DFT results

* rupture of the Si–F bond in Si(OH)3-F by hydrolysis in aqueous medium with HF as promoter, 3 additional explicit water molecules, 1 M etchant, associative pathway, not the lowest path found: ωB97M-V/SMD//B3LYP-D4 (remark: this method missed its lab check) Gibbs energy of activation at 25 °C taken as the largest increase from the reactants or any preceding minimum 81.6 kJ mol⁻¹
* bare m-ZrO2(-111) surface, ligand transfer O* + SF4 → O-SF3* + F*, which hands F to a top Zr atom (originally bonded to 6 O), periodic surface cell, 1.33 nm² in area: r²SCAN+rVV10 new fluorine–zirconium bond length in the product 1.96 Å, new sulfur–oxygen bond length in the product 1.68 Å
* Mg-doped antipolar orthorhombic Pbca HfO2 with 3.12% Mg on the cation sites and 1.56% charge-compensating O vacancies on the O sites, epitaxially strained to the (001) plane of the polar phase at -2% biaxial strain, in its own lowest-energy orientation, single Hf31MgO63 SQS: HSE06 on r²SCAN+rVV10 geometries (remark: not checked against measurements) calculated band gap (counting any defect levels) 5.51 eV
* amorphous In-Ga-Zn oxide (In:Ga:Zn = 5:1:6), mean spectrum of 32 random O atoms, defect-free, 1 eV broadening, energy scale calibrated to ZnO's measured peak: LAK with a full core hole on r²SCAN geometries (remark: not checked against measurements; a learned potential made the glass) σ_abs at the only O K-edge peak 0.89 Mb
* diffusion of the interstitial N in bulk CsCl-type RuAl: DFT-PBEsol (remark: not checked against measurements) migration energy barrier 1.80 eV
* the gas-phase ion-pair formation e⁻ + FeCl → Fe⁺ + Cl⁻ + e⁻: ωB97M-V//ωB97X-D3(BJ) (remark: not checked against measurements; a ground state's spin is unsure) minimum energy thermochemically required for the reaction at 0 K 7.82 eV
* bare W(110), reaction [CH2O]* + Hf(NEtMe)4 → NEtMe* + [CH2O]Hf(NEtMe)3* (Hf(NEtMe)4 = tetrakis(ethylmethylamido)hafnium) at a full inhibitor layer of trimethoxy(propyl)silane (bound by Si(nPr)(OMe)3 → SiC5H13O2* + CH2O* + ½ H2; 2.0 per nm²), 1.48 nm² cell, gas at 10 Pa: transition-state theory on optB88-vdW//r²SCAN+rVV10 (remark: not checked against measurements; other bonds change too; with estimated vibrations) log10 of the first-order rate constant for reaction of the adsorbed species, in s⁻¹, at 250 °C -11.5
* iodine adatom layer on the IrAl(110) surface exposing both aluminum and iridium, slab area 1.02 × 10⁻¹⁴ cm² per cell: rev-vdW-DF2 electron work function at a surface coverage of 6.8 nm⁻² 4.98 eV, average Bader charge per adsorbate at a coverage of 6.8 nm⁻² -0.33 e, electron work function at a surface coverage of 7.8 nm⁻² 4.95 eV, average Bader charge per adsorbate at a coverage of 7.8 nm⁻² -0.34 e, electron work function at a surface coverage of 8.8 nm⁻² 5.10 eV, average Bader charge per adsorbate at a coverage of 8.8 nm⁻² -0.28 e
* clean TiN(100), reaction MoOCl4 → MoOCl3* + Cl* at a full inhibitor layer of butanethiol (bound by BuSH → C4H9S* + ½ H2; 5.6 per nm²), 1.78 nm² supercell, gas pressure 10 Pa: transition-state theory on optB88-vdW//r²SCAN+rVV10 (remark: not checked against measurements; from a constrained structure, not a true saddle; its electronic state is in doubt; the adsorbed precursor is ionized, so this holds only at about one per cell; the inhibitors move aside, over an unknown barrier; the reference layer relaxed to a lower form; with estimated vibrations) log10 of the first-order rate constant for reaction of the adsorbed species, in s⁻¹, at 400 °C -8.6
* Ta monomer on Co(0001): RPBE nearest Co neighbor distance in the transition-state geometry of the most favorable hop 2.24 Å, adatom z coordinate at the saddle point of the easiest hop, with the clean surface's topmost atom at z = 0 1.73 Å, Bader partial charge at the lowest-barrier hop's transition state 0.66 e, abs(μ_spin) on the adatom (Hirshfeld, easiest-hop saddle) 0.84 μ_B
* free pair of neutral sulfur and ruthenium atoms, lowest-energy electronic state found: scalar-relativistic r²SCAN excitation energy from the lowest to the next electron configuration found at 0.6 Å 0.49 eV, excitation energy from the lowest to the next electron configuration found at 0.7 Å 0.21 eV, excitation energy from the lowest to the next electron configuration found at 0.8 Å 0.10 eV, excitation energy from the lowest to the next electron configuration found at 1 Å 0.99 eV, excitation energy from the lowest to the next electron configuration found at 1.1 Å 0.19 eV, excitation energy from the lowest to the next electron configuration found at 1.2 Å 0.22 eV
* amorphous In-Ga-Zn-O (In:Ga:Zn = 3:1:2), O atom (bonded to 3 In and 2 Zn at 2.01 to 2.53 Å), quenched sample no. 6, free of defects: LAK on r²SCAN geometries (remark: such values missed their lab check; a learned potential made the glass; the sign means little, as η is near 1) ¹⁷O quadrupole coupling C_Q (eQV_zz/h) -2.35 MHz
* trisilylamine adsorbed on Mo(110), with half a layer of O in threefold hollows (2×1), coverage 0.89 per nm², intact: rev-vdW-DF2 (remark: at best metastable, as a reacted form is lower in r2SCAN+rVV10) min. d(H–Mo), adsorbate H to surface Mo 1.99 Å
* aluminum nitride (AlN), interstitial C, charge +3, spin 1/2, about C3v symmetry, nucleus: Al with 4 N at 1.81 to 1.94 Å and 1 C at 2.24 Å, 2.24 Å from the atom with the most spin, mean of 3 alike: DD-PBE0 on HSE06 geometries (remark: this charge is never the stable one; a lower, rearranged state exists; the isotropic part lacks core polarization) isotropic component of the aluminum-27 hyperfine interaction 1.51 MHz, axial part b of the aluminum-27 hyperfine interaction (A∥ = A_iso + 2b) 0.42 MHz
* Ru(0001) (clean surface), reaction SiH3(NiPr2) → SiH3* + NiPr2* (SiH3(NiPr2) = (diisopropylamino)silane), 1.01 nm² of surface per supercell: r²SCAN+rVV10 (remark: not checked against measurements) reaction energy from the separated reactants to the adsorbed products -4.01 eV
* acid hydrolysis of the Si–F bond in Si(OH)2F-F by aqueous H3O⁺, explicit solvation by 3 further H2O, 1 mol dm⁻³ etchant, by an associative mechanism: DLPNO-CCSD(T)/CBS//B3LYP-D4 plus ωB97M-V/SMD solvation (remark: this method missed its lab check; probably too high, as the hydronium must stay beside the bond) Gibbs free energy of the reactant complex relative to the separated reactants at 25 °C 34.1 kJ mol⁻¹, free energy of the Si–O bond-forming transition state TS1 relative to the isolated reactants at 25 °C 61.8 kJ mol⁻¹, relative Gibbs energy of intermediate 1 (adduct, 25 °C, separated reactants = 0) 57.7 kJ mol⁻¹, ΔG‡ of TS2 (2 H transfers) measured from the separated reactants at 25 °C 102.1 kJ mol⁻¹, relative Gibbs energy of the adduct INT2 (25 °C, separated reactants as zero) 69.8 kJ mol⁻¹, Gibbs energy ΔG at 25 °C of transition state 3 (silicon–fluorine bond cleavage accompanied by hydrogen transfer) referenced to infinitely separated reactants 97.2 kJ mol⁻¹